Formula, Case, Theory, Remark, WF after adsorption [eV]
O(2×2)/Ru(0001) surface with hcp-site O at 1/4 ML coverage, "reacted BCl3 (split into BCl2 (on O and Ru) and Cl (on Ru)), surface coverage 0.99 nm⁻²", r²SCAN on r²SCAN+rVV10 geometries, other products may be lower, 5.37
clean Cu(111), "intact adsorbed PMe3, surface coverage 1.14 nm⁻²", r²SCAN on r²SCAN+rVV10 geometries, -, 3.48
clean Mo(110), "adsorbed product of the step Me* → CH2* + H* (earlier: Me is adsorbed alone), surface coverage 0.89 nm⁻²", r²SCAN on r²SCAN+rVV10 geometries, the product may have lower forms, 4.45
"bare CoSi2(111), ending in a Si-Co-Si trilayer", "reacted WCl5 (split into Cl2W (on Co and Si), 2 × Cl (on Si) and Cl (on Co and Si)), coverage 0.91 per nm²", r²SCAN on r²SCAN+rVV10 geometries, other products may be lower, 5.45